First-principles data

crystal	symmetry	functional	volume [A^3/atom]
cubic O6PaRa2Sc	Fm-3m	r²SCAN	16.1